With r2SCAN+rVV10, we obtain for a BaLa2Te4(130) slab in Cmcm (BaTe-terminated, with 2 Te beneath, from the bulk band edges) an electron affinity (EA) of 3.79 eV.
Calculations on the P-Y pair (P(Si)–Y(Zr)) in zirconium silicate in I4_1/amd with HSE06 yield an Eb (positive means attraction) for Fermi level at the valence band maximum of 0.16 eV, an Eb (positive means attraction) for Fermi level in the middle of the gap of 0.45 eV and an Eb (positive means attraction) for neutral defects of 6.12 eV.